Task: estimate the PBEsol+D3(BJ) result for In3Ga2AsSb4 (space group R3m, No. 160).
Answer: electronic density of states near the Fermi level (within about 0.2 eV) 0.037 states/eV per atom